First-principles data

crystal & system & theory & result \\
\hline
unpassivated Ge(111)-2×2 surface with germanium adatoms & reaction SiH3Cl(g) → SiH2Cl* + H* (dissociative adsorption; SiH2Cl goes to the Ge rest atom and H to the Ge adatom) at an adatom and the nearest rest atom (bare Ge and bare Ge), 1.66 nm² cell & r2SCAN+rVV10 & d(Si–Ge) at the TS (bond formed) 2.49 Å; d(H–Ge) at the TS (bond formed) 1.82 Å; R(Si-H) in the transition-state geometry, bond broken 1.66 Å; lower bound on the magnitude of the imaginary frequency at the transition state 81 1/cm \\
otherwise H-covered Ge(001)-2×1 & reaction Si3H8(g) → Si2H5* + SiH3* (dissociative adsorption; Si2H5 goes to the Ge atom and SiH3 to the Sn atom) at neighbouring atoms of two dimers in one row (bare Ge and bare Sn), 2.56 nm² cell & r2SCAN+rVV10 & d(Si–Ge) at the TS (bond formed) 2.56 Å; d(Si–Sn) at the TS (bond formed) 2.94 Å; TS bond length of the Si–Si bond that is cleaved 2.52 Å; lower bound on the magnitude of the imaginary frequency at the transition state 75 1/cm \\